{"compound": "surface reaction CH₃CC* → CH₂CC* + H* on aluminum-terminated D023-ZrAl₃(110)", "method": "r2SCAN+rVV10//rev-vdW-DF2", "remark": "the same calculation in rev-vdW-DF2 missed its lab check", "activation energy from the adsorbed reactant [eV]": 1.14}
{"compound": "surface reaction Al(N(CH₃)₂)3* -> Al(N(CH₃)₂)2* + N(CH₃)₂* on RuAl(100) with Al termination, precovered with 11.2 F per nm²", "system": "1.61 nm² cell", "method": "optB88-vdW//rev-vdW-DF2", "remark": "the same calculation in rev-vdW-DF2 missed its lab check on clean surfaces' barriers; the layer rearranges into a higher form than its reference, and a lower one may exist; the barrier may be too high, as the path starts above the reactants' lowest state; the search may have missed a lower arrangement of the layer", "activation energy from the adsorbed reactant [eV]": 1.24}
{"compound": "reaction Rh(C2H4)2(acac)* → Rh(CH3C(O)CHC(CH2)O)(C2H4)2* + H* on Rh(211) precovered with 1.7 acac per nm²", "system": "1.78 nm² cell, acac: acetylacetonate", "method": "RPBE//rev-vdW-DF2", "remark": "the reactant is unbound in this method, so this means little", "activation energy from the adsorbed reactant [eV]": 0.89}
{"compound": "reaction Ru(CH2CHCHCH2)(PhEt)* → Ru(CH2CHCHCH2)* + PhEt* on Ru(0001) precovered with 7.5 NH per nm²", "system": "1.59 nm² cell, PhEt: ethylbenzene", "method": "optB88-vdW//rev-vdW-DF2", "remark": "the same calculation in rev-vdW-DF2 missed its lab check on clean surfaces' barriers; an adsorbate's ring lies on the surface, and has nearly left its metal; the layer has a lower arrangement that the search missed; the saddle has no imaginary mode on a rigid slab", "activation energy from the adsorbed reactant [eV]": 0.02}
{"compound": "reaction Si(CH3)3(OCH(CH2N(CH3)2)(CH3))* → Si(CH3)2(OCH(CH2N(CH3)2)(CH3))* + CH3* on Ni(111)", "method": "optB88-vdW//rev-vdW-DF2", "remark": "the same calculation in rev-vdW-DF2 missed its lab check", "activation energy from the adsorbed reactant [eV]": 1.87, "ETS relative to the gas-phase reactant [eV]": 0.22}
{"compound": "the reaction Ir(acac)3* → Ir(acac)2* + acac* on Ir(100)", "system": "acac: acetylacetonate", "method": "optB88-vdW//rev-vdW-DF2", "remark": "the same calculation in rev-vdW-DF2 missed its lab check; DFT didn't follow the whole path", "activation energy from the adsorbed reactant [eV]": 1.65, "ETS relative to the gas-phase reactant [eV]": -1.49}
{"compound": "reaction SiHCl3* → SiHCl2* + Cl* on Si-terminated IrSi(011) (axes b < a < c) precovered with 2.5 CH2CHCH2 per nm²", "system": "1.57 nm² cell", "method": "optB88-vdW//rev-vdW-DF2", "remark": "the same calculation in rev-vdW-DF2 missed its lab check on clean surfaces' barriers; the barrier may be too high, as the path starts above the reactants' lowest state; the layer rearranges into a higher form than its reference, and a lower one may exist; the saddle is mainly another motion than the bond's breaking; further bonds break past the saddle", "activation energy from the adsorbed reactant [eV]": 0.64, "activation barrier for the back reaction starting from separately adsorbed products [eV]": 1.63, "ETS relative to the gas-phase reactant [eV]": 0.12}
{"compound": "(CH₃)₃CNH₂(ads) → CH₃C(CH₂)(CH₃)NH₂(ads) + H(ads) on Mo(110) at a F precoverage of 10.7 nm⁻²", "system": "1.12 nm² cell", "method": "RPBE//rev-vdW-DF2", "remark": "the layer rearranges into a higher form than its reference, and a lower one may exist; the layer has a lower arrangement that the search missed", "activation energy from the adsorbed reactant [eV]": 1.46}